1. hexagonal Sc4SiN3 in P6_3/mmc, #194: r2SCAN+rVV10 crystal density 3.96 g/cc, decomposition energy (negative if stable) 70 meV per atom, E_coh 6.35 eV atom⁻¹, DOS(EF) 0.14 per eV per atom
2. cubic TiTc2Al in Fm-3m, #225: DFT (r2SCAN) ΔEf -0.4 eV atom⁻¹